hexagonal LaSH [P-6m2] (at a pressure of 6 GPa) was studied in DD-r2SCANH, where its computed energy gap equals 3.12 eV. Within HISS, trigonal Na2IrF6 [P-31m] (at a pressure of 7.5 GPa) (remark: doubtful) is found to have a computed energy gap of 3.21 eV. Within DFT-LDA, monoclinic CH4As2Te [P2_1/c] is found to have a computed energy gap of 1.13 eV. Rh2Ni [C2/m] (on the lattice of Co2Ni) was studied in GGA-PBEsol, where its computed energy gap equals 0.00 eV. Within HSEsol, rhombohedral W6Cu7 [R-3m] is found to have a computed energy gap of 0.00 eV. cubic Pd2Si3Ge [Pn-3m] was studied in HSE, where its computed energy gap equals 0.00 eV. Within HSE, tetragonal NiGe [I4/mmm] is found to have a computed energy gap of 0.00 eV. rhombohedral La2Co17 [R-3m] was studied in HSE, where its computed energy gap equals 0.00 eV.